| crystal | space group | method | refractive index at long wavelengths | electronic permittivity | refractive index at 589 nm | birefringence at long wavelengths | birefringence at 589 nm | onset of direct absorption at 1 per μm [eV] |
|---|---|---|---|---|---|---|---|---|
| AgPSe₄ | P-1, #2 | r2SCAN+rVV10 shifted to the HSE06 gap | 3.27 | 10.7 | 2.98 | 1.097 | 0.690 | 1.13 |
| SrMoON₂ | Pmc2₁, #26 | r2SCAN shifted to the HSE06 gap | 2.90 | 8.41 | 3.51 | 0.778 | 2.069 | 1.77 |